Calculated properties

Calculations on MoF6 adsorbed on hydroxylated β-Ga2O3(010), with 5.8 terminal OH and 5.8 bridging OH per nm² (coverage 0.73 per nm², intact) with r2SCAN+rVV10 (remark: at best metastable, as a reacted form is lower in r2SCAN+rVV10; a bond of the surface opens) yield a deformation energy of the surface of 3.33 eV, an adsorbate deformation energy of 3.45 eV, an interaction energy of adsorbate and substrate frozen in their adsorbed geometries of -8.32 eV and a nonlocal correlation contribution to the adsorption energy (dispersion) of -0.57 eV.
With harmonic transition-state theory on r2SCAN+rVV10//rev-vdW-DF2, we obtain for the reaction Si₂H₆* + Cl* → SiH₃SiH₂* + HCl* on Si-terminated Mo₃Si(110) precovered with 8.9 Cl per nm² (slab cell with a surface area of 1.35 nm²) (remark: the same calculation in rev-vdW-DF2 missed its lab check on clean surfaces' barriers; an adsorbed state may be short-lived; the layer rearranges into a higher form than its reference, and a lower one may exist; the barrier may be too high, as the path starts above the reactants' lowest state; the surface itself rearranges) a log10(kf/s⁻¹) at 200 °C, per site at unit coverages of -8.0, a log10(kf/s⁻¹) at 300 °C, per site at unit coverages of -4.8 and a log10(kf/s⁻¹) at 400 °C, per site at unit coverages of -2.5.
Calculations on the reaction Nb-O + H2 → Nb-H + H-O of one molecule with one Nb-O bond in amorphous phase of Nb₂O₅ (a single typical 1.86 Å bond between the attacked Nb (bound to 6 O) and the leaving O (bound to 2 Nb, bond angle 145°)) with r2SCAN on r2SCAN+rVV10 geometries (remark: barely checked against measurements; a learned potential made the glass; other bonds change too; probably about 0.2 eV too low, to judge by coupled cluster on molecules; the search is unsure in glasses with a metal; reducing the cations instead may be far more favourable; the attacked bond doesn't fully break) yield a relative TS energy ΔETS (w.r.t. the gas-phase reactant and guest-free glass) of 1.72 eV and a barrier height from the molecule's lowest-energy configuration adjacent to the bond of 1.52 eV.
Calculations on the reaction SrI* + F* + SiI4(g) → SrI2* + SiFI3(g) at a top Sr atom (originally bonded to 7 F) on (111) SrF₂ (1.29 nm² slab cell) with HSE06-D3(BJ)//r2SCAN+rVV10 (remark: not checked against measurements; a state may be metastable) yield a ligand-uptake reaction energy of -0.70 eV.
With r2SCAN meta-GGA, we obtain for a Ga atom (neighbours O at 1.81, 1.81, 1.83 and 1.85 Å; nearest metal Ga at 2.83 Å) in amorphous In-Ga-Zn oxide (In:Ga:Zn = 1:4:1) (defect-free, quenched sample 8) (remark: not checked against measurements; a learned potential made the glass) a Ga 1s BE shift (initial state only) vs. mean Ga BE of the defect-free film of 0.02 eV.
Calculations on Be-doped antipolar orthorhombic Pbca ZrO₂ with 3.12% Be on the cation sites and 1.56% charge-compensating O vacancies on the O sites (epitaxially strained to the (001) plane of the polar phase at +2% biaxial strain, in its own lowest-energy orientation, single Zr₃₁BeO₆₃ SQS) with r2SCAN+rVV10 (remark: not checked against measurements) yield a smallest pseudocubic lattice constant of 4.942 angstrom, an intermediate pseudocubic lattice constant of 5.179 angstrom and a max(apc, bpc, cpc) of 5.375 angstrom.
With HSE06 (partly with r2SCAN force constants) + T-matrix, we obtain for Mgᵢ in zinc blende InP (charge state +2) (remark: not checked against measurements; the defect's scattering is probably a little low; a charged defect's resonance can depend on the cell's size) a f_res,min from the phonon scattering phase shifts, sharp or broad resonance of 3.0 THz.
With RPBE ΔSCF on r2SCAN+rVV10 geometries, we obtain for a W atom (in Cl4W; bonded to 4 Cl, and to 4 Co of the surface) of the adsorbed product of the step WCl5 → WCl4* + Cl* on clean (0001) surface of cobalt (adsorbed at a surface density of 1.19 × 10¹⁴ per cm²) (remark: its lab check passed, but had no case like this; the program warned about the relaxation's electronic state; its calibration, in a metal, may not carry over; the product may have lower forms; about the mean of a spin-split line; less sure for a transition metal in a compound) a W 4f7/2 binding energy (referenced to the Fermi level, calibrated to one measured line) of 32.30 eV.
With r2SCAN meta-GGA, we obtain for the Hᵢ-C(B) complex in zinc blende BN (charge -2, C1 but nearly Cs symmetry, local vibrational mode: the highest of 3, mainly a stretch of C-H) a Δω_harm (H→D at the defect) of -941.2 cm-1, a harmonic frequency ratio r = ω(H)/ω(D) for deuterium substitution of the defect's hydrogen of 1.365 and a ¹²C→¹³C isotope shift of the harmonic frequency for the defect's C atom of -9.0 cm-1.
With HSE06 hybrid DFT, we obtain for Au(In) in c-In₂O₃ (In site with 6 O ligands, mean bond length 2.18 Å, net spin moment 1 μB when the charge is +1 and 0 μB when it is 0, metastable geometry at charge 0) (remark: one charge is never the lowest (negative U); such energies were too low in their lab check) a Franck-Condon photoionization energy for electron release from charge 0 of 2.09 eV.
With LC-ωPBE-D3(BJ)/SMD//B3LYP-D4 with no outer waters, we obtain for the aqueous conversion of [WO(C6H4O2)(C6H5O2)2] (distorted octahedral, singlet, ligand bound by 4 phenolic O and 1 phenolic OH, protonated at coordinated phenolic O and phenolic O) to [WO(C6H4O2)(C6H5O2)2(H2O)] (octahedral, singlet, ligand bound by 4 phenolic O, protonated at phenolic O ×2) (balanced by liquid water; ligand, in any protonation state: catecholate) (remark: not checked against measurements) a standard Gibbs energy change (ΔG°, 25 °C) of 19.2 kJ/mol.
With harmonic transition-state theory on optB88-vdW//rev-vdW-DF2, we obtain for CH₃CH* → CH₃C* + H* on Al/Cu-terminated θ-CuAl₂(101) (remark: the same calculation in rev-vdW-DF2 missed its lab check on barriers) a log₁₀ of the forward rate constant kf (s⁻¹) at 200 °C of 1.1, a log₁₀ of the forward rate constant kf (s⁻¹) at 300 °C of 3.2, a log₁₀ of the forward rate constant kf (s⁻¹) at 400 °C of 4.6 and a common logarithm of the rate constant of the back reaction in s⁻¹ per site, at 300 °C and unit coverages of 6.3.
With HSE06 (relaxed in HSE06), we obtain for oxygen vacancy in amorphous In–W–Zn–O (In:W:Zn = 3:1:2) (remark: a learned potential made the glass; not checked against measurements; the RPA puts such levels lower in energy; single trapped electrons weren't searched, and may be lower in hybrids; at some sites another trap is over 1 eV lower) a σ_sites of the +2/0 transition level, both charges at a single site of 0.34 eV.
Calculations on the Hᵢ-Sc(Hf) complex in ordered Hf₀.₅Zr₀.₅O₂ (#7) (total spin moment of 0 μB in the 0 charge state and 1 μB in the -1 charge state) with r2SCAN meta-GGA (remark: one charge is never the lowest (negative U); one charge would lose its carrier to a band; the host also self-traps holes; such energies were too low in their lab check) yield a vertical emission energy for radiative capture of a hole by the defect in charge state -1 of 3.51 eV.
Calculations on an N atom (in C4H12N2Sn; bonded to 2 C and Sn) of the adsorbed product of the step O-H* + O-Sn(NMe2)3* → (O)2Sn(NMe2)2* + HNMe2 (earlier: Sn(NMe2)4 binds at O-H and loses NMe2 as HNMe2) on rutile SnO₂(110) bearing terminal and bridging OH at 4.7 and 4.7 nm⁻² respectively (adsorbed at a surface density of 0.78 × 10¹⁴ per cm²) with r2SCAN on r2SCAN+rVV10 geometries (remark: the product may have lower forms) yield an initial-state Bader charge of N (no core hole) of -1.30 e, a Bader charge of N with the core hole (hole charge included) of -1.19 e and an increase in the adsorbate's Bader electron population with the core hole (an overestimate of the charge transfer) of 0.20.
Calculations on the transition state of the gas-phase protolysis SiH(CH3)3 + CH3C(O)OH → SiH(CH3)2(OC(CH3)(O)) + CH4 (singlet reaction channel) with ωB97X-D3(BJ) yield a distance between the Si and C atoms of the bond being broken of 2.13 angstrom, a Si-C Mayer bond order (breaking bond) of 0.67, a distance between the H and O atoms of the bond being broken of 1.30 angstrom, a H-O Mayer bond order (breaking bond) of 0.41, a Si···O separation in the nascent bond of 2.03 angstrom and a MBO of the forming Si–O bond of 0.55.
Calculations on the etch step (*Si)(*SiH)Si(OH)2 + H2O(g) → (*Si)Si(OH)3 + *SiH2 (H2O breaking the Si-Si chain bond; once the site has reacted with 1 H2O) on Si(110), with one H on each top Si atom (1.25 nm² cell) with HSE06-D3(BJ)//r2SCAN+rVV10 (remark: its k-points omit Γ, so the gap may be too wide) yield a theoretical band gap of the thin slab before the reaction step, including surface states of 2.48 eV, a highest occupied orbital energy of the initial slab on the absolute vacuum scale of -5.43 eV, a lowest unoccupied level of the slab relative to the vacuum level before reaction of -2.95 eV, a theoretical electronic band gap of the thin slab in the transition structure, with surface states included of 2.34 eV and a theoretical E_gap (thin slab, incl. surface states, products adsorbed) of 2.48 eV.
With DFT (PBEsol), we obtain for randomly placed Sn atoms on Ir sites in Ir (Fm-3m) (12.0 per 100 lattice sites) a r.m.s. atomic displacement √⟨u²⟩ relative to the lattice sites of 0.08 angstrom and an ε_max, largest principal strain against the volume-matched perfect crystal, in any cell, ±2 pp of 0.2 %.
With r2SCAN meta-GGA, we obtain for Ge(Zn) in ordered Mg₀.₁₂₅Zn₀.₈₇₅Se (#216) (ordered alloy, Wyckoff position 4b, coordinated by 4 Se at an average distance of 2.47 Å) a germanium Bader net charge at a total defect charge of +2 of 1.06 e, a germanium Bader net charge at a total defect charge of +1 of 0.83 e and a germanium Bader net charge at a total defect charge of 0 of 0.73 e.
With BEEF-vdW on rev-vdW-DF2 geometries, we obtain for an ordered monolayer of the amine C8H19N (R-NH2 → RNH2*, R = octyl) on (111) face of bare palladium (5.09 molecules per square nanometre, with 1 in the computational cell) (remark: not checked against measurements; r2SCAN+rVV10's magnetism here may be an artefact) a grafting energy per molecule from the vapour onto the ungrafted surface (favourable when negative) of -0.81 eV and a work function of the unfunctionalized surface of 5.48 eV.
Calculations on the V(Mg)-Ga(Mg) complex in rock salt MgO (charge state +1, spin S = 1, roughly C2v local symmetry) with r2SCAN on HSE06 geometries yield an integrated spin density summed over all Ga sites of 0.00 electrons, an integrated spin density summed over all Mg sites of -0.04 electrons and an integrated spin density summed over all O sites of 2.04 electrons.
Calculations on a single Ag impurity atom in a borosilicate glass of composition four B to 15 Si (q = +1, mean over supercells) with r2SCAN meta-GGA (remark: not checked against measurements; the glass is a bond-switching model) yield a ΔE‡ for 10 Å migration from the lowest-energy site of 0.43 eV.
Calculations on the recoil ejection of Ge from the surface of (100)-oriented Ge slab with a 2×1 reconstruction and every dimer atom singly terminated by H (outward kick perpendicular to the surface on the Ge atom (4 Ge-Ge surface bonds, 2.72 Å below the top atom), 1.28 nm² supercell at 0 K) with HSE06 on r2SCAN geometries (remark: the same calculation in r2SCAN missed its lab check on differences between elements' cohesive energies) yield a vertical dissociation energy for removing a neutral germanium atom at fixed geometry of 7.74 eV.
Calculations on layered hexagonal (held flat) AlN with Be on 8.33% of the cation sites and Ti on 8.33% of the cation sites (stress-free, one quasi-random Al40Be4Ti4N48 cell) with r2SCAN+rVV10 yield an ECN of N of 4.5 and an average bond distance of N to its bonded neighbors of 1.934 angstrom.
Calculations on the gas-phase ion-pair formation e⁻ + BMe2(OPh) → BMe2⁺ + OPh⁻ + e⁻ with CCSD(T)//ωB97X-D3(BJ) (remark: not checked against measurements) yield a thermochemical threshold at 0 K of 8.93 eV.
Calculations on dissociation of adsorbed CH₃C(CH₃)NC(CH₃)NCH(CH₂)CH₂ into CH₃C(CH₂)NC(CH₃)NCH(CH₂)CH₂* and H* on Al-terminated NiAl(100) with RPBE//rev-vdW-DF2 (remark: not checked against measurements) yield a reaction energy for separately adsorbed reactants and products of -0.17 eV.
Calculations on substitutional V on the W site in amorphous W₅₀Si₂₀N₃₀ (unweighted average over sites) with r2SCAN meta-GGA (remark: not checked against measurements; a learned potential made the glass) yield a substitution energy relative to bulk V and bulk W of -1.21 eV.
Calculations on a Ga atom (bonded to 3 C, and to O of the surface) of intact adsorbed GaMe3 on OH/H-terminated AlN(101̄0) (one OH on each top-layer Al, one H on each top-layer N) (adsorbed at a surface density of 1.08 × 10¹⁴ per cm²) with HSE06 ΔSCF on r2SCAN+rVV10 geometries (remark: not checked against measurements; the surface is metastable, as it has a lower form) yield a Ga 2p3/2 binding energy shift relative to Ga bonded to 3 C in gas-phase trimethylgallium of -2.14 eV.
Calculations on monoclinic P21/c HfO₂ co-doped with Al (9.38%) and P (9.38%) on the cation sublattice (stress-free, Hf₂₆Al₃P₃O₆₄ SQS supercell, one configuration) with r2SCAN+rVV10 yield an ECN of Al of 5.2, an average bond distance of Al to its bonded neighbors of 1.919 angstrom, an ECN of Hf of 6.3, an average bond distance of Hf to its bonded neighbors of 2.107 angstrom, an ECN of P of 4.0 and an average bond distance of P to its bonded neighbors of 1.550 angstrom.
With r2SCAN meta-GGA, we obtain for the N(O)-Mg(Sc) complex in cubic Sc₂O₃ (#206) (charge +1, C1 symmetry, atom: the defect's N, with 1 O, 1 Mg and 2 Sc as neighbours) an Einstein frequency along the stiffest axis (all other atoms fixed) of 746 cm-1, a middle principal Einstein frequency of the atom with the rest of the lattice held fixed of 383 cm-1 and a single-atom vibrational frequency in the softest direction with all other atoms frozen of 320 cm-1.
Calculations on the reaction O-Ni(C5H5)* + H2O + H2O → O-Ni(OH)* + CpH + H2O (co-reactant's ligand exchange; following O-H* + NiCp2 → O-Ni(C5H5)* + CpH; the grafted Ni is bonded to one O of the surface) on α-cristobalite SiO₂(101) with single silanols (one OH per surface Si) at 4.9 per nm² (in-plane supercell area 1.63 nm²) with ωB97M-V//r2SCAN+rVV10 (remark: not checked against measurements) yield a co-adsorption energy of both molecules before reaction, negative if bound of -1.65 eV, a reaction energy after desorption of the gaseous product, relative to the separated reactants of 0.68 eV, a ΔE_rxn from the separated reactants to the separated products, at the most favourable site found of 0.59 eV, a reaction energy ΔE, separated reactants → adsorbed products (before desorption) of 0.02 eV and an energy required to desorb both gaseous products of 0.66 eV.
With HISS, we obtain for H interstitial near the interface of SiO₂ on both c-plane faces of 4H-SiC (model no. 3) (2.0 Å into the amorphous SiO₂ from interface 2, the C face, (0001̄), of 4H-SiC against SiO₂, bonded to 1 C at charge +1, bonded to 1 C at charge -1) (remark: one site in one model; a metastable level in HSE06; includes a wider rearrangement of the stack; its rebonding leaves an atom further out short of a bond; the H stays a proton, with its electrons on the stack's own atoms; its depth differs with its charge; the same calculation in HSE06 missed its lab check) a thermodynamic charge-state transition energy (+1/0) measured from the valence band top of 4H-SiC of 1.83 eV and a thermodynamic charge-state transition energy (0/-1) measured from the valence band top of 4H-SiC of 0.76 eV.